First-principles data

Q: What does r2SCAN+U give for Ti$_{3}$SnO$_{8}$ (P2, no. 3)?
A: The magnetization M is 0.00 μB/atom.

Q: What does DFT (r2SCAN) give for Hf2Te (P4/nmm)?
A: The magnetization M is 0.00 μB/atom.

Q: What does DFT (r2SCAN) give for lead metaborate (Ama2, no. 40)?
A: The magnetization M is 0.00 μB/atom.

Q: What does DFT (r2SCAN) give for WPd$_{2}$Ag (P6$_{3}$/mmc, no. 194)?
A: The magnetization M is 0.00 μB/atom.